DFT results

We ran optB88-vdW on KBr in Fm-3m (at the lattice parameters of KCl) and found that its hole mass (harmonic mean over directions) is 1.062 m_e.
We ran rVV10 on CrBr2 in C2/m (pressurized to 1.5 GPa) (remark: not the ground state) and found that its largest spin moment on one atom is 3.474 μB.
We ran HSE06@PBE on Sb2Se2Te in R-3m and found that its computed band gap is 0.4 eV.
When In4PAsSb2 in P3m1 ((0001) biaxial strain, ε = -1.5%) is calculated with GGA-PBE, the energy relative to the unstrained cell is 4.302 meV/atom and the mean in-plane stress, positive in tension is -1.453 GPa.
When Ba3VCr2O9 in P63/mmc is calculated with PBE+U, the lattice constant a is 5.695 Å and the lattice constant c is 13.99 Å.
We ran LDA on ZrS2 in Fm-3m and found that its elastic constant C11 is 234.2 GPa, its elastic constant C12 is 74.59 GPa and its elastic constant C44 is -8.29 GPa.
We ran HSE06@PBE on TaRb3O8 in I-42m and found that its computed band gap is 5.6 eV.
When SrCaRu2O6 in I-42m (at 8 GPa) is calculated with PET-OMat-S (machine-learned potential), the volume is 12 Å³ per atom.
When SnSi4C5 in I-4 is calculated with GFN1-xTB (tight binding), the volume is 12 Å³ per atom.
We ran GGA-PBEsol on Ni2Co5Fe9 in P4/mmm and found that its density of states within about 0.4 eV of the Fermi level is 0.942 states/eV per atom, its spin polarisation near the Fermi level is -60.44 % and its largest spin moment on one atom is 2.696 μB.
When RhZrSr3O7 in I4mm is calculated with GGA-PBEsol, the formation energy is -2.6 eV per atom.
When NaSH in R3m is calculated with PET-OMAD-S+D3(BJ) (machine-learned potential), the energy relative to the Pbcm structure is -6.32 meV/atom.